First-principles data

compound; symmetry; system; theory; remark; result
(101) surface of α-cristobalite SiO₂ with 4.9 Q³ silanols/nm²; -; "band of the O-H stretch of hydrogen-bonded OH bonded to Si (the lower in wavenumber of 2 such; one mode per cell) at the reacting site after the step O-Hf(C5H5)(NMe2)2* → O-HfH(C5H5)(NMe2)* + MeN=CH2 (earlier: HfCp(NMe2)3 binds at O-H and loses NMe2 as HNMe2), lateral cell size 1.6 nm²"; r2SCAN+rVV10; "such values missed their lab check in r2SCAN+rVV10; the product may have lower forms; rough for a hydrogen-bonded group"; anharmonic wavenumber estimated from a Morse potential 3210 1/cm
cubic trimolybdenum silicide; Pm-3n, #223; Pd_Si; RPBE on r2SCAN geometries; not checked against measurements; solution energy of Pd relative to bulk Pd and bulk Si 1.42 eV
amorphous mixed oxide of indium, gallium and zinc in the atomic proportions 4:1:1; -; "In atom (bonded to 5 O; 3.46 Å from the defect) at interstitial H (charge -1; as H on metal; nearest metals Zn at 1.6 Å, In at 2.4 Å, Ga at 2.9 Å, In at 3.0 Å and In at 3.0 Å)"; HSE06 on r2SCAN geometries; "such values missed their lab check, which had only other elements; a learned potential made the glass; usually not the lowest form at this charge"; quadrupole coupling constant C_Q of ¹¹⁵In -221 MHz
β-gallium oxide; C2/m, #12; Sr_Ga, charge 0, spin 1/2, on the Ga site with 6 O at a mean 2.00 Å, about C1 symmetry, nucleus: Ga with 6 O at 1.93 to 2.06 Å, 4.1 Å from the atom with the most spin; DFT-HSE06; "a lower, rearranged state exists; the isotropic part lacks core polarization"; "⁶⁹Ga principal hyperfine coupling constant (smallest in magnitude) -24.9 MHz; intermediate-magnitude principal value of the ⁶⁹Ga hyperfine tensor -30.7 MHz; ⁶⁹Ga principal hyperfine coupling constant (largest in magnitude) -31.1 MHz"
cubic trinickel aluminide; Pm-3m, #221; N hopping between interstitial positions; DFT-r2SCAN; "not checked against measurements; run without spin, though r2SCAN would give the crystal moments"; "migration energy for three-dimensional diffusion excluding zero-point energy 2.32 eV; migration energy for three-dimensional diffusion including zero-point energy 2.29 eV"
La,Nb-codoped polar orthorhombic ZrO₂ (Pca2₁) with 6.25% La and 6.25% Nb on the cation sites; -; epitaxially strained to the (001) plane of the polar phase at +2% biaxial strain, in its own lowest-energy orientation, single Zr₂₈La₂Nb₂O₆₄ SQS; DFT (LDA); not checked against measurements; relative energy with respect to the ferroelectric Pca2_1 film -8.7 meV per formula unit
monoclinic HfO2; P21/c; interstitial W; r2SCAN with HSE06 band edges; "a lower state may be missing; spin-orbit coupling matters here, and is left out; less sure for a partly filled d or f shell; a charge may not be stable; the host's gap may be too narrow"; "(0/-1) level relative to the valence band maximum 4.96 eV; (0/-1) level's depth below the conduction band minimum 0.73 eV; (-1/-2) level relative to the valence band maximum 5.01 eV; (-1/-2) level's depth below the conduction band minimum 0.68 eV"
orthorhombic titanium monosilicide; Pnma, #62; Hf_Ti, Δμ_i ≤ 0 and vacancy E_f ≥ 0 as the only bounds on the rich limits, no limits from other compounds; optB86b-vdW on r2SCAN geometries; not checked against measurements; "dissolution energy of Hf from bulk Hf (Ti-rich) 0.10 eV; dissolution energy of Hf from bulk Hf (Si-rich) -1.45 eV"
4H-SiC:Tl (P63mc, [Tl] = 3.0×10²¹ cm⁻³, 6.25% of Si sites); -; periodic neutral impurity centers of 3m symmetry, hexagonal site with a first shell of 4 C, pristine r2SCAN lattice vectors, non-SOC calculation; DFT-r2SCAN; "not checked against measurements; another form is close in energy, and other methods may prefer it; its carriers are neither clearly free nor bound; the valence band edge is ill-defined"; "energy shift on doping of the lowest component of the split valence band maximum in the majority-spin channel -0.292 eV; majority-spin spectral weight of the lowest VBM sublevel 60 %; shift due to doping of the second-lowest majority-spin level arising from the splitting of the valence band maximum (VBM) 0.613 eV; share of the valence-band-edge spectral weight in its second-lowest split component (majority spin) 29 %"
cubic carbon; Fd-3m, #227; V_C–Be_C complex, total spin moment of 2 μB in the -2 charge state and 1 μB in the -3 charge state; DFT-HSE06; "an unsure charge correction; from an extrapolated curve; such barriers missed their lab check, and real ones can be far lower"; classical electron capture barrier at charge -2 from the configuration coordinate diagram 0.10 eV
elementary step CH₃CH₂OH(ad) → CH₃CHOH(ad) + H(ad) on acac-modified Ru(0001) (ligand density 2.5 nm⁻²); -; 1.59 nm² cell, acac: acetylacetonate; r2SCAN+rVV10//rev-vdW-DF2; not checked against measurements; ΔE_rxn (species adsorbed separately) 0.09 eV
gaseous Si(OH)(OMe)2; -; name: hydroxodimethoxosilicon; binary-encounter-Bethe (BEB) theory on Hartree-Fock orbitals with an ωB97M-V threshold; this method missed its lab check; maximum total ionisation cross section by electron impact 12.7 Å²
a-InGaO (In:Ga = 1:1); -; "O atom (bonded to 3 In; 3.36 Å from the defect) at an O vacancy holding one H (charge +1; as H on metal; the missing O was bonded to 3 In and 1 Ga; nearest metals Ga at 1.9 Å, In at 2.3 Å, In at 2.6 Å, In at 2.7 Å and Ga at 3.6 Å)"; DFT-r2SCAN; "not checked against measurements; a learned potential made the glass; without the cell's charged background, about 0.2 eV higher per unit of positive charge; with the core hole its sign may differ"; "O 1s BE shift (initial state only) vs. mean O BE of the defect-free film -0.61 eV; O 1s binding energy shift in the initial-state approximation, relative to the same atom without the defect 0.16 eV"
Mg,Mo-codoped polar orthorhombic HfO₂ (Pca2₁) with 3.12% Mg and 3.12% Mo on the cation sites; -; fully relaxed (zero stress), one Hf₃₀MgMoO₆₄ SQS realization, single ferroelectric domain, Voigt axes 1 ∥ long lattice vector and 3 ∥ P counted from fluorite; DFT (LDA); not checked against measurements; "stiffness matrix element C44 91 GPa; stiffness matrix element C55 96 GPa; stiffness matrix element C66 136 GPa"
hydrogen interstitial defect in a-In-Zn-O, In/Zn = 2/1; -; N = 168 atoms, sample 7; DD-PBE0 + transition-state theory with r2SCAN prefactors; "a learned potential made the glass; the activation energy is too high, to judge by measurements"; log₁₀(D₀ / cm² s⁻¹) for charge state +1, 100–400 °C -1.6
ordered Hf₀.₅Zr₀.₅O₂; Pc, #7; Hᵢ–V_O complex, O site, 1 Hf + 2 Zr neighbours at a mean 2.11 Å, net moment 1 μB at charge -2 and 0 μB at charge -3; DD-r2SCAN; "the host also self-traps holes; such values missed their lab check"; vertical emission energy for radiative hole capture at charge state -3 4.81 eV
Al-terminated Ni₂Al₃(10-11) with an adlayer of CO; -; simulation cell of 1.21 nm² in the surface plane; rev-vdW-DF2; "the surface itself rearranges; a forced packing, past saturation"; "work function of the adsorbate-covered surface at 14.1 per nm² 5.13 eV; q_Bader per adsorbate (average, 14.1 nm⁻²) -0.91 e"
the reaction ZrF3* → ZrF2* + F* on Si-terminated ZrSi2(021) (axes c < a < b); -; -; harmonic transition-state theory on RPBE//rev-vdW-DF2; -; "log10(k_1/s⁻¹), forward step, T = 200 °C 3.6; log10(k_1/s⁻¹), forward step, T = 300 °C 5.3; log10(k_1/s⁻¹), forward step, T = 400 °C 6.4; log10 of the reverse reaction rate per site in s⁻¹ at unit coverages and 300 °C 7.3"
4H-silicon carbide; -; Cᵢ–Cl_C complex, at the h site of C, total magnetic moment 1 μ_B for q = 0 and 0 μ_B for q = -1; DFT-HSE06; "it has rearranged away from the named sites; such barriers missed their lab check, and real ones can be far lower"; "classical electron capture barrier at charge 0 from the configuration coordinate diagram 0.01 eV; Marcus barrier for electron capture in charge state 0 0.02 eV"
cubic yttrium oxide; -; Hᵢ–V_Y complex, charge -1, spin 1/2, on the Y site with 6 O at a mean 2.28 Å, about C1 symmetry, nucleus: O with 3 Y at 2.19 to 2.21 Å and 1 H at 2.34 Å, 3.16 Å from the atom with the most spin; r2SCAN on HSE06 geometries; this charge is never the stable one; "¹⁷O quadrupole coupling constant -1.08 MHz; spin density integrated over the atom's Voronoi cell 0.046 electrons"
V_Si near the interface of SiO₂ on polar 4H-SiC surfaces (interface model 3); -; depth 3.2 Å in 4H-SiC from interface 1, Si-face (0001) 4H-SiC/SiO₂, 4-fold C-coordinated site; DFT-HSE06; "one site in one model; the defect moves or rebonds away from this site; this method missed its lab check"; "vertical transition level for charge +2 to +1 above the VBM of 4H-SiC 1.52 eV; lattice relaxation energy following the vertical +2 → +1 transition 0.40 eV; vertical transition level for charge +1 to +2 above the VBM of 4H-SiC 0.69 eV; lattice relaxation energy following the vertical +1 → +2 transition 0.44 eV; ΔQ (+2/+1) 1.2 amu^½ Å"
α-tin monoxide; P4/nmm, #129; Hᵢ–V_O complex, charge +1, Cs but nearly D2d symmetry, local vibrational mode: the 2nd highest of 3; DFT-r2SCAN; "the H fills the vacancy; less sure, as it changed much in a smaller cell"; "fraction of the mode's kinetic energy localized on the defect's H atom 0.93; modal KE fraction (O neighbour, 2.61 Å from defect H) 0.03; modal KE fraction (O neighbour, 2.65 Å from defect H) 0.02; vibration angle of the defect's H atom with respect to the c-axis 88 degrees"
bare Cu(110); -; ordered monolayer of the carboxylic acid C19H38O2 (R-COOH → RCOO* + ½ H2, R = octadecyl), 5.58 molecules per nm², 1 per cell; optB88-vdW on rev-vdW-DF2 geometries; "not checked against measurements; noisy by about 0.05 eV"; bare-substrate work function 4.77 eV
Rh located at the Σ7 (321)[-111] symmetrical tilt grain boundary in body-centred cubic Mo; -; most energetically favourable site, 1 impurity atom per 0.93 nm²; DFT-r2SCAN; -; "shortest Rh-Mo distance from the solute 2.50 Å; Bader charge of the Rh solute -1.06 e; volume of the Voronoi polyhedron around the Rh solute 15.3 Å³"
hexagonal hafnium; P6₃/mmc, #194; iridium impurity atoms dissolved; DFT-r2SCAN; this method missed its lab check on differences between solutes; activation energy for vacancy-mediated diffusion at equilibrium, referenced to the most stable site 3.31 eV
a-InGaO (In:Ga = 2:1); -; In atom (bonded to 4 O at 2.04 to 2.08 Å), sample 7, generated by quenching, no defect introduced; DFT-r2SCAN; "such values missed their lab check, which had only other elements; a learned potential made the glass"; "quadrupole coupling constant C_Q of ¹¹⁵In -151 MHz; asymmetry parameter of the nuclear quadrupole interaction 0.61"
trigonal tantalum hemicarbide; P-3m1, #164; O bound to the C vacancy; PBEsol on rescaled r2SCAN geometries; not checked against measurements; "log10 of the vacancy-to-host-atom ratio at which half of the oxygen is trapped at 100 °C -34.2; log10 of the vacancy-to-host-atom ratio at which half of the oxygen is trapped at 400 °C -19.2; log10 of the vacancy-to-host-atom ratio at which half of the oxygen is trapped at 800 °C -12.3"
hydroxylated MgO(111) surface (13.1 bridging OH/nm²); -; "band of the Si-O stretch of O bonded to three Mg and Si (mixed with the symmetric Mg-O stretch of O bonded to three Mg and Si; one mode per cell) at the reacting site after the step O-H* + SiMe3(NMe2) → O-SiMe3* + HNMe2, lateral cell size 0.9 nm²"; r2SCAN+rVV10; the product may have lower forms; "average bond length for the stretching mode 1.621 Å; interatomic force constant along the bond axis, from the Cartesian Hessian 28.1 eV/Å²; weight of the assigned motion in the band 73 %"
cubic Sc2O3; Ia-3; As on O's site; r2SCAN with HSE06 band edges; "the carriers may be the host's own; a charge may not be stable; a further charge may be stable; this method missed its lab check"; highest stable defect charge state 7 e
β-phase Si₃N₄(0001) at coverages of 6.0 NH₂ nm⁻² and 6.0 NH nm⁻²; -; "reaction N-Si(SiCl3)Cl2* + NH2 → N-Si(SiCl3)Cl(NH2)* + Cl (ligand's substitution by a radical; following N-H* + Si2Cl6 → N-Si(SiCl3)Cl2* + HCl; the grafted Si is bonded to one NH of the surface; SiCl3 = trichlorosilyl), periodic cell with a 1.50 nm² cross section"; r2SCAN+rVV10; -; "Hirshfeld charge Q_Hirsh (reacting Cl, TS) -0.10 e; Hirshfeld charge Q_Hirsh (reacting N, TS) -0.15 e; position of the slab's highest filled level on the vacuum scale following the reaction and release of any volatile product -4.92 eV; E_LUMO of the reacted slab vs. vacuum (any gas-phase product removed) -1.33 eV; Δμ_⊥ per cell after the step vs. the surface before it (positive outward, any gas product removed) 0.03 e Å"
amorphous In-Ga-Zn oxide (In:Ga:Zn = 1:3:2); -; O atom (neighbours Ga at 1.82 Å (which has 4 O), Zn at 2.04 Å (5 O), In at 2.11 Å (6 O)), defect-free, quenched sample 5, 1 eV broadening, energy scale calibrated to ZnO's measured peak; r2SCAN with a full core hole; "not checked against measurements; a learned potential made the glass"; "maximum cross-section σ_max of the 1st of 5 O K-edge absorption peaks 0.92 Mb; O K-edge XAS intensity at the top of peak 2 of 5 (as a cross section) 0.96 Mb; O K-edge NEXAFS cross section at the 3rd of 5 maxima 0.45 Mb; cross section at the 4th of 5 maxima in the O K-edge XANES 0.39 Mb; cross section at the 5th of 5 maxima in the O K-edge XANES 0.45 Mb"
bixbyite indium oxide; -; N_O–Mo_In complex, charge +2, C1 symmetry, local vibrational mode: the 3rd highest of 4 found about its light atoms, mostly of atoms other than the defect's N, in a phonon gap; DFT-r2SCAN; its lab check passed, but had no case like this; isotopic shift in harmonic frequency on replacing the defect's ¹⁴N with ¹⁵N -0.5 1/cm